Simulation summary

[r2SCAN + SOC] Cu2InGaS4 (space group I-42m), electrons (remark: The undoped crystal's own electrons and holes change the coefficient by 10 μV/K or more up to 10¹⁸ per cm³ at 900 K, and the second set's often at heavier doping and lower temperature too. Those values hang on the gap, and on giving electrons and holes the same relaxation time. r2SCAN usually makes a gap too narrow. HSE06 gives these bands a gap of 1.42 eV): maximum power factor per unit relaxation time (PF/τ) for Seebeck magnitudes ≥ 100 μV/K at 600 K = 3.9 ×10¹⁰ W/(m K² s), maximum power factor per unit relaxation time (PF/τ) for Seebeck magnitudes ≥ 100 μV/K at 900 K = 9.0 ×10¹⁰ W/(m K² s)
[HSE06 + SOC] BaIn2O4 (space group P21/m), holes: maximum PF/τ at 300 K = 25 ×10¹⁰ W/(m K² s), maximum PF/τ at 600 K = 38 ×10¹⁰ W/(m K² s), maximum PF/τ at 900 K = 42 ×10¹⁰ W/(m K² s)
[r2SCAN + SOC] Mg5Te4S (space group I-4m2), electrons: maximum power factor per unit relaxation time (PF/τ) for Seebeck magnitudes ≥ 100 μV/K at 300 K = 2.0 ×10¹⁰ W/(m K² s), maximum power factor per unit relaxation time (PF/τ) for Seebeck magnitudes ≥ 100 μV/K at 600 K = 5.2 ×10¹⁰ W/(m K² s), maximum power factor per unit relaxation time (PF/τ) for Seebeck magnitudes ≥ 100 μV/K at 900 K = 13 ×10¹⁰ W/(m K² s)
[HSE06 + SOC] VBaO3Cl (space group #62), holes: maximum PF/τ at 300 K = 11 ×10¹⁰ W/(m K² s), maximum PF/τ at 600 K = 11 ×10¹⁰ W/(m K² s), maximum PF/τ at 900 K = 10 ×10¹⁰ W/(m K² s)
[HSE06 + SOC] C12H22CaO14 (calcium D-gluconate) (space group #5), electrons: maximum PF/τ at 300 K = 5.6 ×10¹⁰ W/(m K² s), maximum PF/τ at 600 K = 7.0 ×10¹⁰ W/(m K² s), maximum PF/τ at 900 K = 6.9 ×10¹⁰ W/(m K² s)
[r2SCAN + SOC] SmN (space group Fm-3m), holes (remark: The undoped crystal's own electrons and holes change the coefficient by 10 μV/K or more up to 10¹⁹ per cm³ at 300 K, up to 10²⁰ at 600 K and up to 10²⁰ at 900 K, and the second set's often at heavier doping and lower temperature too. Those values, of which some even have their sign reversed, hang on the gap, and on giving electrons and holes the same relaxation time. r2SCAN usually makes a gap too narrow. In the DFT code and without spin-orbit coupling, HSE06 gives these bands a gap of 0.65 eV): maximum power factor per unit relaxation time (PF/τ) for Seebeck magnitudes ≥ 100 μV/K at 300 K = 22 ×10¹⁰ W/(m K² s)
[r2SCAN + SOC] AgCu2TaS4 (silver copper tantalum sulfide) (space group #111), holes: maximum PF/τ at 300 K = 11 ×10¹⁰ W/(m K² s), maximum PF/τ at 600 K = 30 ×10¹⁰ W/(m K² s), maximum PF/τ at 900 K = 43 ×10¹⁰ W/(m K² s)
[HSE06 + SOC] CsPb(CO3)F (cesium lead fluorocarbonate) (space group #187), holes: maximum power factor per unit relaxation time (PF/τ) for Seebeck magnitudes ≥ 100 μV/K at 300 K = 9.3 ×10¹⁰ W/(m K² s)
[HSE06 + SOC] Mg2TiRh5B2 (magnesium titanium rhodium boride) (space group #127), holes: maximum PF/τ at 600 K = 0.062 ×10¹⁰ W/(m K² s), maximum PF/τ at 900 K = 1.2 ×10¹⁰ W/(m K² s)
[HSE06 + SOC] ordered CdTe0.25Se0.25S0.5 (space group #121), electrons: maximum PF/τ at 300 K = 1.5 ×10¹⁰ W/(m K² s), maximum PF/τ at 600 K = 4.0 ×10¹⁰ W/(m K² s), maximum PF/τ at 900 K = 7.2 ×10¹⁰ W/(m K² s)
[HSE06 + SOC] Ba2SrGa2As4 (barium strontium gallium arsenide) (space group #12), holes: maximum power factor per unit relaxation time (PF/τ) for Seebeck magnitudes ≥ 100 μV/K at 300 K = 8.0 ×10¹⁰ W/(m K² s)
[HSE06 + SOC] SnSCNF (space group #62), electrons: maximum PF/τ at 300 K = 20 ×10¹⁰ W/(m K² s), maximum PF/τ at 600 K = 35 ×10¹⁰ W/(m K² s), maximum PF/τ at 900 K = 49 ×10¹⁰ W/(m K² s)